DFT results

[r²SCAN+rVV10] SiO2(101) surface (α-cristobalite) bearing 4.9 OH/nm² as single silanols, reaction O-Hf(NEtMe)3* + N2H4 → O-Hf(NEtMe)2(NHNH2)* + HNEtMe (co-reactant's ligand exchange; following O-H* + Hf(NEtMe)4 → O-Hf(NEtMe)3* + HNEtMe; the grafted Hf is bonded to one O and one OH of the surface), 1.63 nm² supercell: ZPE correction to the activation barrier, relative to the adsorbed state = -0.11 eV, zero-point energy correction to the transition-state energy relative to the separated reactants = -0.01 eV, change in zero-point energy on adsorption, before reaction = 0.10 eV
[HSE06 on r²SCAN geometries] a-InGaZnO4 (low density, 4.75 g/cc), O atom (bonded to 3 In and 1 Zn at 1.90 to 2.24 Å), defect-free, melt-quenched sample 6 (remark: such values missed their lab check; a learned potential made the glass): ¹⁷O quadrupolar coupling constant C_Q = 1.87 MHz
[HSE06 ΔSCF] amorphous HfO2 on amorphous InGaZn4O7, O atom (bonded to 3 Hf at 2.05 to 2.43 Å; 4.3 Å into the amorphous HfO2 from the interface) in a stack (remark: atoms' shifts narrowly missed their lab check; one small model of the interface; includes this model's interface dipole): O 1s binding energy shift relative to the average inside the amorphous InGaZn4O7 = -0.93 eV
[HSE06+rVV10 on r²SCAN+rVV10 geometries] one Cr atom on free-standing monolayer 1H-WSe2 with two neighbouring empty Se columns, where it lands, in a periodic sheet of 77 atoms: highest occupied level relative to vacuum on the atom side = -5.37 eV, energy of the lowest unoccupied state referenced to the atom-side vacuum level = -4.26 eV
[HSE06 on r²SCAN geometries] amorphous In-Ga-Zn-O (In:Ga:Zn = 5:1:6), Zn atom (bonded to 4 O; to 5 O without the defect; 3.42 Å from the defect) at interstitial H (charge -1; as a hydroxyl; nearest metals Zn at 2.3 Å, In at 2.6 Å, In at 2.8 Å, Zn at 2.9 Å and In at 2.9 Å) (remark: such values missed their lab check; a learned potential made the glass; it may ionize in a larger cell; metals trap two of the electrons, and in HSE06 such forms are almost never as stable as charge +1): C_Q(⁶⁷Zn) = 32.7 MHz
[r²SCAN ΔSCF on r²SCAN+rVV10 geometries] non-crystalline HfO2 carrying 6.7 OH per nm² of surface, N atom (in C8H25HfN4; bonded to H, 2 C and Hf; donating an H bond to O) of reacted Hf(NMe2)4 (turned into C8H25HfN4 (with H from the slab, on Hf and O)), θ = 0.84 nm⁻² (remark: its lab check passed, but had no case like this; one small patch, and a learned potential made the glass; other products may be lower): N 1s core-electron binding energy (CEBE) from the adsorbate-free substrate's vacuum level on a scale anchored to one measured line = 404.40 eV
[transition-state theory with Eckart tunneling on ωB97M-V//ωB97X-D3(BJ)] gas-phase reaction HfCpCl3 + Si(OOH)(OSiH3)3 → Hf(OOSi(OSiH3)3)CpCl2 + HCl, second reactant: a molecular model of a hydroperoxide; surface modeled: silica (remark: not checked against measurements; another of the model's groups binds in the highest saddle, which may lie too low; overstated, as the saddle lies below the reactants): base-10 logarithm of the high-pressure-limit probability of reaction per collision at 100 °C = -6.2, base-10 logarithm of the high-pressure-limit probability of reaction per collision at 200 °C = -6.7, base-10 logarithm of the high-pressure-limit probability of reaction per collision at 300 °C = -7.0, base-10 logarithm of the high-pressure-limit probability of reaction per collision at 400 °C = -7.2
[rev-vdW-DF2] antiparallel SnS2 homobilayer switching from AbC AcB to AbC BaC stacking by interlayer sliding, sites labeled bottom to top, uppercase for anions and lowercase for cations (remark: the same calculation in r2SCAN+rVV10 missed its lab check; sensitive to the choice of valence shells): width of a shear domain wall in the Frenkel–Kontorova model = 3.43 nm
[rev-vdW-DF2//r²SCAN+rVV10] TiN(111) covered by a complete O layer continuing the N sublattice, with H on one third of the O atoms, reaction O-H* + Si(nPr)(OMe)3 → O-Si(nPr)(OMe)2* + MeOH (Si(nPr)(OMe)3 = trimethoxy(propyl)silane), surface cell area 0.93 nm² (remark: r2SCAN+rVV10 missed its lab check on barriers; includes a surface proton's move): activation barrier from the adsorbed state = 0.98 eV
[ωB97X-D3(BJ)] gaseous MoCl3⁻, quintet, anion of: molybdenum trichloride: ω_harm (mode 2 of 6, numbered by increasing wavenumber) = 84 cm-1, ω_harm (mode 3 of 6, numbered by increasing wavenumber) = 87 cm-1, ω_harm (mode 4 of 6, numbered by increasing wavenumber) = 292 cm-1, ω_harm (mode 5 of 6, numbered by increasing wavenumber) = 328 cm-1, ω_harm (mode 6 of 6, numbered by increasing wavenumber) = 353 cm-1
[DFT (r2SCAN)] β-Ga2O3 (C2/m) with 8.33% Ti occupancy of the Ga sublattice (N_Ti = 3.2×10²¹ cm⁻³), r2SCAN cell dimensions of the dopant-free crystal, periodic neutral dopants on 6-coordinate sites with O ligands, spin-orbit effects excluded (remark: not checked against measurements; dopant states pin the Fermi level, so the carrier count is an estimate): energy shift upon doping of the lowest majority-spin level of the split conduction band minimum = 0.181 eV, lowest majority-spin CBM sublevel spectral weight = 66 %, energy shift upon doping of the second-lowest majority-spin level of the split conduction band minimum = 0.373 eV, spectral weight of the second-lowest level into which the conduction band edge splits (majority spin) = 28 %
[RPBE-D3//r²SCAN+rVV10] HCl adsorption on GaN(10-10) bearing Ga–OH and N–H terminations, one per top atom, coverage 1.01 per nm², reacted: split into Cl (unbound) and H (on O), 1 Cl-H bond opened (remark: not checked against measurements): energy of reactive adsorption from the gas phase, negative for exothermic adsorption = -0.75 eV
[r²SCAN with spin–orbit coupling + Boltzmann transport with a constant mean free path] Sc5Ge3 (P6_3/mcm, no. 193), crystal structure from r2SCAN (remark: the same calculation in r2SCAN missed its lab check): 1/(e·abs(mean RH)) at 295 K = 0.975 ×10²² cm⁻³, μH/λ at 295 K (mean free path λ in nm) = 1.81 cm2/V·s
[PBEsol ΔSCF on r²SCAN+rVV10 geometries] bare β-Si3N4(0001), N atom (bonded to 2 H and C, and to Si of the surface) of intact adsorbed aniline, coverage 0.67 per nm² (remark: its lab check passed, but had no case like this; the surface is metastable, as it has a lower form): N 1s core-electron binding energy (CEBE) from the adsorbate-free substrate's vacuum level on a scale anchored to one measured line = 407.28 eV, EB(N 1s) − EB(substrate N 1s) = 4.47 eV
[HSE06 + Boltzmann transport with a constant mean free path] YNiC2 (Amm2, no. 38), r²SCAN geometry, a < b < c setting (remark: not checked against measurements; the lattice has imaginary phonons at 295 K in one or more functionals): transverse orbital magnetoresistance ratio averaged over three axes for field times mean free path of 100 T nm = 0.42 %, transverse orbital magnetoresistance ratio averaged over three axes for field times mean free path of 1000 T nm = 20 %, longitudinal Lorentz-force magnetoresistance Δρ/ρ0 (three-axis mean, B × mean free path = 100 T nm) = 0.17 %, longitudinal Lorentz-force magnetoresistance Δρ/ρ0 (three-axis mean, B × mean free path = 1000 T nm) = 10 %
[ωB97M-V//ωB97X-D3(BJ)] gas-phase dissociation InH2Et⁺ → InHEt + H⁺ (remark: not checked against measurements): E_diss at 0 K = 8.30 eV
[r²SCAN-D4//ωB97X-D3(BJ)] product complex of the gas-phase ligand exchange Cu(Me-amd) + SiH2Cl2 → CuCl + SiH2ClN(C(CH3)(NCH3))(CH3), singlet; Me-amd: N,N'-dimethylacetamidinate (remark: not checked against measurements): H − H(separated reactants) at 298 K = -240.1 kJ mol⁻¹
[transition-state theory on ωB97M-V//r²SCAN+rVV10] non-crystalline Al2O3 with 7.2 surface OH groups per square nanometer, reaction O-H* + Hf(NMe2)4 → O-Hf(NMe2)3* + HNMe2 (Hf(NMe2)4 = tetrakis(dimethylamido)hafnium) at a full inhibitor layer of acetic acid (bound by AcOH + OH* → C2H3O2* + H2O; 5.4 per nm²), 10 Pa gas pressure, 1.11 nm² cell (remark: not checked against measurements; one patch of a glass that a learned potential made; the reference layer relaxed to a lower form; the slab has a lower form; with estimated vibrations): Arrhenius activation energy referenced to the adsorbed state at 250 °C = 2.19 eV, log k (base 10, k in s⁻¹) for the surface reaction from the adsorbed state at 250 °C = -8.0, log10 of the reactive uptake coefficient at 250 °C = -20.4
[scalar-relativistic r²SCAN] Be–Zr pair (neutral atoms, isolated), lowest-lying state found, measured from the free-atom dissociation limit (remark: not checked against measurements): E_int at R = 0.1 Å = 10963.0 eV, E_int at R = 0.125 Å = 7564.2 eV, E_int at R = 0.15 Å = 5465.0 eV, E_int at R = 0.2 Å = 3174.0 eV, E_int at R = 0.25 Å = 2056.2 eV, E_int at R = 0.3 Å = 1416.7 eV
[scalar-relativistic r²SCAN] an isolated pair of neutral Sr and Ta atoms, lowest electronic state found, classical scattering by the repulsive part of the potential, Ta striking Sr at rest, by laboratory energy (remark: not checked against measurements): cross-section for nuclear stopping at an energy of 307 eV = 682 eV Å², cross-section for nuclear stopping at an energy of 920 eV = 1310 eV Å², cross-section for nuclear stopping at an energy of 3065 eV = 2470 eV Å², cross-section for nuclear stopping at an energy of 9195 eV = 4100 eV Å²
[hybrid DFT (HSE06)] H interstitial near the amorphous Al2O3/amorphous In3GaZn2O8 interface, d = 2.5 Å from interface 1 into a-In3GaZn2O8, bonding: 1 O (q = +1), 1 O (q = -1) (remark: one site in one model): total spin magnetization in charge state +1 = 0.00 μB, shortest bond distance from the H atom, to a neighbouring O, charge state +1 = 0.962 angstrom, partial charge of the hydrogen atom from intrinsic atomic orbitals, charge state +1 = 0.39 e
[scalar-relativistic r²SCAN] Al–Mo pair (neutral atoms, isolated), lowest-energy state found, zero impact parameter, as a function of c.m. collision energy (remark: not checked against measurements): r_min at 1 eV = 1.933 angstrom, r_min at 3 eV = 1.776 angstrom, r_min at 10 eV = 1.530 angstrom, r_min at 30 eV = 1.283 angstrom, r_min at 100 eV = 1.007 angstrom, r_min at 300 eV = 0.744 angstrom
[LAK on r²SCAN geometries] amorphous In-Ga oxide (In:Ga = 3:1), H atom (of a hydroxyl; nearest O at 0.972 and 2.53 Å; its O has In at 2.15 Å (which has 6 O), In at 2.19 Å (5 O)) at interstitial H (charge -1; as a hydroxyl; nearest metals In at 2.6 Å, In at 2.6 Å, In at 3.2 Å, Ga at 3.2 Å and In at 3.3 Å) (remark: such values missed their lab check, which had only other elements; a learned potential made the glass; it may ionize in a larger cell; metals trap two of the electrons, and in HSE06 such forms are almost never as stable as charge +1): ²H quadrupolar coupling constant (C_Q) = 0.286 MHz, asymmetry parameter of the nuclear quadrupole interaction = 0.04
[LC-ωPBE-D3(BJ)/SMD//B3LYP-D4 with no outer waters] aqueous conversion of [WO2(C6H4NO2)(OH)(H2O)] (distorted octahedral, singlet, ligand bound by 1 carboxyl O and 1 ring N) to [WO2(C6H4NO2)(OH)] (trigonal bipyramidal, singlet, ligand bound by 1 carboxyl O and 1 ring N), balanced by liquid water; ligand, in any protonation state: picolinate (remark: not checked against measurements): standard Gibbs energy change at 25 °C = 18.3 kJ mol⁻¹
[CCSD(T)//ωB97X-D3(BJ)] the gas-phase dissociative ionization e⁻ + ZnF(NH2) → ZnF + NH2⁺ + 2 e⁻ (remark: not checked against measurements): thermodynamic energy threshold E_thr at 0 K = 14.75 eV
[PBEsol (partly with r²SCAN force constants) + T-matrix and Boltzmann transport] 4H-SiC (P6_3mc, no. 186), B in an interstitial position (B(i)), 4H host, orientation-averaged, 1×10²⁰ defects per cm³ in charge state +3, scattering by free electrons and holes omitted (remark: the same calculation in r2SCAN missed its lab check on dopants that give free carriers; the defect's scattering is probably a little low; from a small supercell, whose images affect the defect strongly): lattice thermal conductivity (LTC) at T = 200 K = 617 W m⁻¹ K⁻¹, lattice thermal conductivity (LTC) at T = 400 K = 203 W m⁻¹ K⁻¹, lattice thermal conductivity (LTC) at T = 600 K = 125 W m⁻¹ K⁻¹
[RPBE on rescaled r²SCAN geometries] ZrB2 (P6/mmm), interstitial H, under 1 bar of H2, if no compound forms (remark: not checked against measurements): common logarithm of the equilibrium H-to-host atom ratio in solid solution at 100 °C = -25.1, common logarithm of the equilibrium H-to-host atom ratio in solid solution at 400 °C = -15.5, common logarithm of the equilibrium H-to-host atom ratio in solid solution at 800 °C = -11.1
[DFT (r2SCAN)] F_i in a-In-Ga-Zn-O (In:Ga:Zn = 2:3:1), total charge -1, fluoride configuration, F bonded 2.22 Å from one In and 2.29 Å from another (remark: a learned potential made the glass): wavenumber of the highest harmonic normal mode of the defect in a frozen host = 322 cm-1, Bader effective charge of that F = -0.82 e
[ωB97M-V//ωB97X-D3(BJ)] gaseous PbI3, name: lead triiodide (remark: not checked against measurements; probably a little low, as the bonds to iodine come out too short): vertical electron affinity = 3.71 eV, anion VDE = 4.36 eV
[HSE06 on r²SCAN geometries] amorphous In-Ga-Zn-O (In:Ga:Zn = 1:2:1), Ga atom (bonded to 5 O; 3.86 Å from the defect) at an O vacancy holding two H (charge 0; as two H on metals; the missing O was bonded to 1 In, 2 Ga and 1 Zn; nearest metals Zn at 1.9 Å, Ga at 2.0 Å, In at 2.2 Å, Ga at 3.0 Å and Ga at 3.2 Å) (remark: such values missed their lab check; a learned potential made the glass; includes a lasting rearrangement of the glass): ⁷¹Ga quadrupolar coupling constant C_Q = 13.5 MHz
[rev-vdW-DF2] the reaction MoF3* → MoF2* + F* on Si-terminated tetragonal MoSi2(112) (remark: this method puts whole depositions too far uphill; the surface itself rearranges): surface reaction energy ΔE, each adsorbate in its own cell = -0.35 eV
[harmonic transition-state theory on RPBE//rev-vdW-DF2] reaction Ni(iPr-dad)2* → Ni(CH3CH(CH3)NCHCHNC(CH3)CH3)(iPr-dad)* + H* on Al/Ni-terminated NiAl(110), iPr-dad: 1,4-diisopropyl-1,4-diazabutadiene (remark: the reactant is unbound in this method, so this means little): log₁₀ of the forward rate constant kf (s⁻¹) at 200 °C = 3.2, log₁₀ of the forward rate constant kf (s⁻¹) at 300 °C = 4.8, log₁₀ of the forward rate constant kf (s⁻¹) at 400 °C = 5.9